Calculated properties

[r2SCAN] 180° (110) wall between ferroelectric domains of Pca21 orthorhombic Hf0.75Zr0.25O2, a twin that exchanges a and b, by the operation (b,-a,-c), cations ordered with one Zr in each 12-atom cell (remark: not checked against measurements): polarisation change across the wall, with oxygen remaining in its cation tetrahedron = 104.1 μC/cm²